{"compound": "monoclinic SnTi2O6", "space_group": "C2", "method": "AM05", "volume [Å³ per atom]": 19}
{"compound": "chalcopyrite silver gallium sulfide", "space_group": "I-42d", "system": "neutral vacant Ga site, supercell of 32 atoms", "method": "DFT (PBEsol)", "mean outward shift of the defect site's first shell of neighbours [Å]": -0.113, "largest shift of a host atom [Å]": 0.237}
{"compound": "monoclinic Zn2SSe", "space_group": "Cm", "system": "(010)-oriented surface, film 5.8 angstroms in thickness", "method": "DFT (PBE)", "ionization potential [eV]": 5.7}
{"compound": "SrAl4", "space_group": "I4/mmm", "system": "Ba substituting for Sr, 1 in 5", "method": "DFT (PBEsol)", "lattice constant a [Å]": 4.438, "lattice constant c [Å]": 11.21, "mean distance from the doped site to its 16 nearest neighbours [Å]": 3.495, "change in volume per atom [%]": 1.097}
{"compound": "α-PbF2", "space_group": "Pnma", "system": "(001) surface, 3.8 Å film", "method": "HSE06@PBE", "electron affinity [eV]": 1.9}
{"compound": "orthorhombic InGa2P3", "space_group": "Cmc21", "system": "(110)-oriented surface, film 11.7 angstroms in thickness", "method": "HSE06@PBE", "theoretical band gap [eV]": 2.2}
{"compound": "monoclinic Mg4Cd2SSe2Te3", "space_group": "Cm", "method": "DFT (PBE)", "remark": "doubtful", "hole mass (harmonic mean over directions) [m_e]": 0.488}
{"compound": "Bi2Sb2STe2Se3", "space_group": "Cm", "method": "PBE+D3(BJ)", "mean distance from Te to its 3 nearest neighbours [Å]": 3.004, "mean distance from Se to its 3 nearest neighbours [Å]": 2.889}
{"compound": "orthorhombic RhCoNi3", "space_group": "Imm2", "method": "DFT (PBEsol)", "mean distance from Ni to its 12 nearest neighbours [Å]": 2.507}
{"compound": "orthorhombic Li4AlTaO6", "space_group": "Amm2", "system": "(010)-oriented surface, film 10.3 angstroms in thickness", "method": "PBE0@PBE", "theoretical smallest direct gap [eV]": 6.184}
{"compound": "monoclinic GeSi5N8", "space_group": "Pm", "system": "neutral vacant Si site (site 1 of 5), 28 atoms per supercell, pure elements as reference", "method": "PET-OMat-S+D3(BJ) (machine-learned potential)", "formation energy [eV]": 11.5}
{"compound": "PbSnSTe", "space_group": "R3m", "system": "Bi substituting for Sn, 1 in 7", "method": "DFT-LDA", "substitution energy [eV]": 0.8}
{"compound": "trigonal Hf2ZrCN2", "space_group": "P3m1", "method": "r2SCAN meta-GGA", "density of states within about 0.4 eV of the Fermi level [states/eV per atom]": 0.272}
{"compound": "orthorhombic InGaAsSb", "space_group": "Pmm2", "system": "(100)-oriented surface, film 10.9 angstroms in thickness", "method": "DFT-LDA", "remark": "doubtful: it includes the strain energy of another functional's geometry", "surface energy [J/m²]": 0.5}
{"compound": "Sr3P4", "space_group": "Fdd2", "system": "(010) surface, 8.6 Å film", "method": "PET-MAD-S 1.6+D3(BJ) (machine-learned potential)", "surface energy [J/m²]": 0.7}
{"compound": "zircon-type yttrium orthovanadate", "system": "(110)-oriented surface, film 10.1 angstroms in thickness", "method": "HSE06 hybrid DFT", "theoretical band gap [eV]": 4.3, "expt.": "bulk YVO4 (I41/amd): band gap 3.8 eV"}
{"compound": "orthorhombic PtSi", "space_group": "Pnma", "system": "(010) surface, 7.2 Å film", "method": "DFT (PBEsol)", "surface energy [J/m²]": 1.7}
{"compound": "monoclinic Mo2S3Se", "space_group": "P2/m", "system": "isolated sheet, 1 monolayer", "method": "PBE+D3(BJ)", "remark": "doubtful", "ionization potential [eV]": 5.5}
{"compound": "hexagonal Ga2TeSe", "space_group": "P-6m2", "system": "Te-site Sb, 1 in every 8 substituted", "method": "PBE+D3(BJ)", "remark": "doubtful", "net spin moment of the cell [μB]": 0.298, "largest spin moment on one atom [μB]": 0.017}
{"compound": "Cs2CdF4", "space_group": "I4/mmm", "system": "(001) surface, 7.4 Å film", "method": "DFT (PBE)", "mean distance to the nearest neighbour [Å]": 2.506, "distance between the film's outermost nuclei [Å]": 4.432, "shortest distance between two atoms [Å]": 2.216}
{"compound": "Mg3SSeTe", "space_group": "P3m1", "system": "(11-20) surface, 6.4 Å film", "method": "PBE0@PBE", "ionization potential [eV]": 6.5}
{"compound": "CdZnSe2", "space_group": "P3m1", "method": "Stillinger-Weber (force field)", "volume [Å³ per atom]": 25}
{"compound": "tetragonal ZrCuSiAs", "space_group": "P4/nmm", "system": "(100)-oriented surface, film 5.5 angstroms in thickness", "method": "DFT (PBEsol)", "surface energy [J/m²]": 1.9}
{"compound": "Fe3Co2Ni", "space_group": "P-3m1", "system": "Pt substituting for Ni, 1 in 6", "method": "PW91", "density of states within about 0.4 eV of the Fermi level [states/eV per atom]": 0.962, "spin polarisation near the Fermi level [%]": -71.21, "net spin moment of the cell [μB]": 76.14, "largest spin moment on one atom [μB]": 2.881}